Calculations on a (1 0 0)-oriented surface of C2CoSc [P4/nmm, tetragonal] (8.3-Å-thick slab) with HSE06 (remark: doubtful: it includes the strain energy of another functional's geometry) yield a surface energy per unit area of 2.34 J/m2.
With EAM (force field), we obtain for a (1 0 0)-oriented surface of CuNiZr4 [I422, tetragonal] (9.8-Å-thick slab) a surface energy per unit area of 2.14 J/m2.
Calculations on a (1 1 0)-oriented surface of anatase (O2Ti) (4.0-Å-thick slab) with LAK (remark: doubtful: it includes the strain energy of another functional's geometry) yield a surface energy per unit area of 1.87 J/m2. In the lab, O2Ti (anatase, I41/amd) shows a mean surface energy of 0.74 J/m² (anhydrous surface).
Calculations on a (0001)-oriented surface of Au3Cu [P63/mmc, hexagonal] (11.7-Å-thick slab) with HSE06 (remark: doubtful: it includes the strain energy of another functional's geometry) yield a surface energy per unit area of 0.84 J/m2.
With AM05, we obtain for the (010) surface of AgF2 [Pbcn] (15.9 Å film) (remark: doubtful: it includes the strain energy of another functional's geometry) a surface energy per unit area of 0.75 J/m2.
With r2SCAN+D3(BJ)-ATM, we obtain for a (1 0 0)-oriented surface of CrB-type BNb (9.8-Å-thick slab) a surface energy per unit area of 4.31 J/m2.
Calculations on the (100) surface of Ga2AlAs3 [C2] (18.0 Å film) with PBEsol yield a surface energy per unit area of 0.77 J/m2.
With HSE06, we obtain for a (1 1 0)-oriented surface of AuGeLa2 [Fm-3m, cubic] (10.5-Å-thick slab) (remark: doubtful: it includes the strain energy of another functional's geometry) a surface energy per unit area of 0.74 J/m2.
With PBEsol, we obtain for the (100) surface of CaY2Zn2 [P4/mbm] (12.3 Å film) a surface energy per unit area of 1.01 J/m2.
Calculations on a (11-20)-oriented surface of CF2N2Sr2 [P-3m1, trigonal] (6.0-Å-thick slab) with r2SCAN+D4 yield a surface energy per unit area of 0.69 J/m2.
Calculations on the (010) surface of TaNbAsP [Cm] (6.7 Å film) with PET-OMAD-S (machine-learned potential) yield a surface energy per unit area of 2.55 J/m2.
Calculations on a (0 1 0)-oriented surface of Al2Pt3ZnZr3 [Amm2, orthorhombic] (6.1-Å-thick slab) with HSE06 (remark: doubtful: it includes the strain energy of another functional's geometry) yield a surface energy per unit area of 2.22 J/m2.
With r2SCAN, we obtain for a (1 1 0)-oriented surface of O4TiV [I41md, tetragonal] (11.4-Å-thick slab) a surface energy per unit area of 0.72 J/m2.
Calculations on a (1 0 0)-oriented surface of Al2Ir2La [P4/nmm, tetragonal] (8.5-Å-thick slab) with r2SCAN+D3(BJ) yield a surface energy per unit area of 1.92 J/m2.
Calculations on a (11-20)-oriented surface of ScSe [P63/mmc, hexagonal] (3.7-Å-thick slab) with vdW-DF-cx yield a surface energy per unit area of 0.84 J/m2.
Calculations on a (1 1 0)-oriented surface of CuInMgPt [F-43m, cubic] (4.5-Å-thick slab) with SevenNet-0 (machine-learned potential) yield a surface energy per unit area of 0.77 J/m2.
Calculations on a (10-10)-oriented surface of Al3Ge2La3Rh [P-62m, hexagonal] (6.2-Å-thick slab) with r2SCAN+D3(BJ)-ATM+SOC (remark: doubtful: it includes the strain energy of another functional's geometry) yield a surface energy per unit area of 1.18 J/m2.
Calculations on the (110) surface of Rb2KOCl [Cmcm] (11.8 Å film) with r2SCAN yield a surface energy per unit area of 0.29 J/m2.
With r2SCAN, we obtain for a (0 0 1)-oriented surface of Ga2IrZr [Cmcm, orthorhombic] (12.8-Å-thick slab) a surface energy per unit area of 1.74 J/m2.
With r2SCAN, we obtain for a (10-10)-oriented surface of As2SSc3 [P-3m1, trigonal] (16.3-Å-thick slab) a surface energy per unit area of 1.93 J/m2.
With HSE06, we obtain for a (0 0 1)-oriented surface of In2Mg [C2/c, monoclinic] (13.7-Å-thick slab) (remark: doubtful: it includes the strain energy of another functional's geometry) a surface energy per unit area of 0.60 J/m2.
With HISS, we obtain for the (100) surface of AuIn8 [I4/mmm] (9.8 Å film) (remark: doubtful: it includes the strain energy of another functional's geometry) a surface energy per unit area of 0.36 J/m2.
With PBEsol, we obtain for a (11-20)-oriented surface of Al2CuTi [R-3m, rhombohedral] (4.2-Å-thick slab) a surface energy per unit area of 1.48 J/m2.
Calculations on a (1 0 1)-oriented surface of Ga2MoNb2 [P4/mbm, tetragonal] (9.3-Å-thick slab) with r2SCAN yield a surface energy per unit area of 2.47 J/m2.